Calculated properties

Crystal & Symmetry & Theory & Remark & Energy of mixing from BaSrRuO4 and BaSrMoO4 in the I4mm structure [meV/atom] \\
\hline
RuMoSr₂Ba₂O₈ & Amm2 & PBEsol+U & doubtful: it includes the strain energy of another functional's geometry & -69.00 \\